PBE-D3 gives CH4/LiF(001) (Na site, ε = +2%) a separation between adsorbate and surface site of 3.00 Å and a vacuum level shift of -0.19 eV.
PBE-D3 gives PH3 on Zn in MgO(001) at +1% strain a separation between adsorbate and surface site of 2.71 Å and a vacuum level shift of -0.40 eV.